Simulation summary

## low-temperature monoclinic BiPO4
r2SCAN+rVV10 results
formation energy: -2.15 eV/atom
measured: formation enthalpy -1173 kJ/mol (monoclinic)